First-principles data

| compound | symmetry | system | theory | remark | result |
|---|---|---|---|---|---|
| cristobalite-type boron phosphate | No. 82 | (001) biaxial strain, ε∥ = +1.5%, ε⊥ = 0 | r2SCAN | doubtful | maximum distance from O to its first-shell neighbors 1.528 Å |
| monoclinic zirconia | No. 14 | 6 GPa | PBEsol | - | maximum distance from O to its first-shell neighbors 2.200 Å; ΔV/V0 -3.975 % |